| compound | space group | theory | magnetic moment [μB/atom] |
|---|---|---|---|
| TiMo2C2 | Cmc21, #36 | DFT (PBEsol) | 0.00 |
| TlPbBiF6 | Imm2, #44 | r2SCAN meta-GGA | 0.00 |
| BiOsSe | P21/c, #14 | r2SCAN meta-GGA | 0.00 |
| MgMnF4 | I41md, #109 | r2SCAN meta-GGA | 0.00 |